## aqueous cleavage of the Si-O bond of Si(OH)-O at a corner of the cage Si4O6, whose other corners bear H (a cluster model of SiO2) by OH⁻, associative attack at 1 molar etchant, with 3 more water molecules included explicitly
ωB97M-V/SMD//B3LYP-D4 results
remark: this method missed its lab check
free energy of activation ΔG_act (25 °C, max. rise from reactants or any prior minimum): 64.9 kJ/mol
log10 k (Eyring, per bond, k in s⁻¹, 25 °C, 1 M etchant): 1.4
log k2 (Eyring, per bond, k2 in M⁻¹ s⁻¹, 25 °C, infinite dilution): 7.7

## amorphous Si3N4 bearing 4.3 fluorine atoms and 4.3 NH groups per square nanometer, reaction Ru(tmm)(CO)3 → RuC7H6O3* (in which the surface's Si-N bond parts; Ru(tmm)(CO)3 = tricarbonyl(trimethylenemethane)ruthenium), 1.16 nm² periodic slab model
rev-vdW-DF2//r²SCAN+rVV10 results
remark: r2SCAN+rVV10 missed its lab check on barriers; its edge-sharing tetrahedra may be unusually reactive; one patch of a glass that a learned potential made; the slab has a lower form
transition-state energy relative to the adsorbed state: 1.90 eV
transition-state energy relative to the separated reactants: 1.30 eV

## amorphous In-Ga-Zn-O (In:Ga:Zn = 1:3:2), O atom (bonded to 3 Ga; 3.34 Å from the defect) at an O vacancy (charge +2; the missing O was bonded to 1 In, 1 Ga and 1 Zn; nearest metals Zn at 2.4 Å, In at 2.9 Å, Ga at 3.2 Å, Ga at 3.3 Å and Ga at 3.4 Å)
LAK on r²SCAN geometries results
remark: such values missed their lab check; a learned potential made the glass
¹⁷O quadrupole coupling constant (C_Q): 5.11 MHz

## CH3NCCH2* → CH2CNCH2* + H* step on the Si-terminated IrSi(011) slab (axes b < a < c)
harmonic transition-state theory on optB88-vdW//rev-vdW-DF2 results
remark: the same calculation in rev-vdW-DF2 missed its lab check on barriers
log10 of the rate constant of the forward reaction in s⁻¹ at 200 °C: -0.4
log10 of the rate constant of the forward reaction in s⁻¹ at 300 °C: 1.9
log10 of the rate constant of the forward reaction in s⁻¹ at 400 °C: 3.5
log10(k_rev/s⁻¹) at 300 °C, per site at unit coverages: 8.0
log10 of the reactive sticking coefficient at 300 °C: 0.0

## alpha-Ge, C(Ge)-H(i), M_tot = 1 μ_B at q = 0, M_tot = 0 μ_B at q = -1, metastable state at q = -1
HISS results
generalized coordinate change ΔQ, charge states 0/-1: 3.42 amu^½ Å
largest atom displacement on changing charge state, 0/-1: 0.29 Å

## amorphous In-Ga-Zn-O (In:Ga:Zn = 10:1:1), In atom (bonded to 6 O; 3.89 Å from the defect) at an O vacancy holding two H (charge +2; as one H on metal and a hydroxyl; the missing O was bonded to 3 In and 1 Zn; nearest metals In at 1.9 Å, In at 2.3 Å, Zn at 2.6 Å, In at 2.8 Å and In at 3.4 Å)
HSE06 on r²SCAN geometries results
remark: such values missed their lab check, which had only other elements; a learned potential made the glass
QCC C_Q for In-115: -208 MHz

## amorphous In-Ga-Zn-O (In:Ga:Zn = 3:1:1), O atom (bonded to 2 In and 2 Zn; to 1 In, 1 Ga and 1 Zn without the defect; 2.91 Å from the defect) at interstitial H (charge -1; as a hydroxyl; nearest metals Zn at 2.3 Å, Zn at 2.4 Å, Ga at 2.5 Å, Ga at 2.6 Å and In at 2.6 Å)
r2SCAN meta-GGA results
remark: such values missed their lab check; a learned potential made the glass; it may ionize in a larger cell; metals trap two of the electrons, and in HSE06 such forms are almost never as stable as charge +1
¹⁷O quadrupole coupling constant (C_Q): -3.31 MHz
η (EFG): 0.84

## gas-phase dissociation ZnMe2(NHMe2) → ZnMe2 + HNMe2
ωB97M-V//ωB97X-D3(BJ) results
remark: not checked against measurements
BDE(0 K): 0.38 eV

## gas-phase dissociative ionization e⁻ + Zr(OMe)4(NH3) → Zr(OMe)3(NH3)⁺ + OCH3 + 2 e⁻
ωB97M-V//ωB97X-D3(BJ) results
remark: not checked against measurements
thermochemical reaction threshold ΔE(0 K): 9.11 eV

## otherwise clean Si(001)-2×1, reaction SiCl3* → SiCl2* + Cl* (decomposition of an adsorbed fragment; the group's Cl moves to a surface Si atom that is two bonds from its site, and its Si atom bonds to a surface Si atom that is two bonds from its site) at the two atoms of one dimer (Si-SiCl3 and Si-Cl), 2.36 nm² cell
RPBE//r²SCAN+rVV10 results
remark: r2SCAN+rVV10 missed its lab check on barriers; a state with two lone dangling bonds may have a lower, spin-polarized form
barrier height: 0.87 eV
barrier for the reverse reaction: 1.24 eV

## Me-amd* + SiH2* formation from SiH2N(C(CH3)(NCH3))(CH3)* on (110)-oriented, Ru/Si-terminated RuSi in its CsCl-type phase, Me-amd: N,N'-dimethylacetamidinate
harmonic transition-state theory on rev-vdW-DF2 results
remark: this method missed its lab check on barriers
log10 of the rate constant of the forward reaction in s⁻¹ at 200 °C: 5.8
log10 of the rate constant of the forward reaction in s⁻¹ at 300 °C: 7.0
log10 of the rate constant of the forward reaction in s⁻¹ at 400 °C: 7.8
log10(k_rev/s⁻¹) at 300 °C, per site at unit coverages: 9.1

## unsupported (001) thin film of I41/amd anatase TiO2 with a thickness of 6 metal-atom layers, 1 adsorbed NH3 per face in a 2×2 cell (57 Å²)
PBEsol on r²SCAN+rVV10 geometries results
remark: not checked against measurements; these methods wrongly put other TiO2 phases below rutile
E − E(bulk P42/mnm rutile + free NH3) at 0 K: 162.2 meV per cation
parent-crystal energy referenced to the bulk P42/mnm rutile phase: -63.4 meV per cation